Task: estimate the AM05 result for LaBa$_{3}$O$_{4}$ (No. 12).
Answer: density of states within about 0.4 eV of the Fermi level 0.235 states/eV per atom

Task: estimate the r²SCAN result for ordered ZnSe$_{0.25}$Te$_{0.75}$ (No. 115).
Answer: volume 27.0 Å³ per atom